Simulation summary

Task: estimate the DFT-r2SCAN result for BBaF3O (space group No. 92).
Answer: computed Eg^dir 8.14 eV

Q: What does DFT-HSE06 give for Al2Cs2O7Sb2 (space group No. 164)?
A: The computed Eg^dir is 4.66 eV.

Task: estimate the HSEsol result for AlLiTe4Zn2 (space group No. 82).
Answer: computed Eg^dir 2.43 eV, crystal density 4.95 g/cm³ and energy relative to competing phases 12 meV/atom

Task: estimate the DFT-HSE06 result for Sr2CrOsO6 (space group R-3).
Answer: computed Eg^dir 3.00 eV and crystal density 7.21 g/cm³

Q: What does DFT-HSE06 give for AsHf3Rh3Sb2 (space group No. 44)?
A: The computed Eg^dir is 1.61 eV.

Task: estimate the DFT-HSE06 result for O6PaScSr2 (space group No. 87).
Answer: computed Eg^dir 5.55 eV

Task: estimate the DFT-HSE06 result for cubic perovskite potassium trifluoromagnesate.
Answer: computed Eg^dir 9.91 eV

Task: estimate the DFT-HSE06 result for BaNaO6WY (space group No. 216).
Answer: computed Eg^dir 4.00 eV, computed band gap including spin-orbit coupling 3.96 eV, crystal density 6.19 g/cm³ and energy relative to competing phases 43 meV/atom

Task: estimate the DFT-HSE06 result for Dy2S2Se (space group No. 71) (remark: 4f levels left out).
Answer: computed Eg^dir 2.97 eV

Task: estimate the r2SCAN+U result for B2MnO4 (space group No. 40).
Answer: computed Eg^dir 5.08 eV

Task: estimate the DFT-HSE06 result for SiC (carborundum) (space group No. 36).
Answer: computed Eg^dir 3.62 eV
In the lab, SiC (cubic, F-43m) shows a smallest direct gap of 6.0 eV (300 K).

Task: estimate the DFT-r2SCAN result for Cl2Mn2O (space group No. 164).
Answer: computed Eg^dir 2.52 eV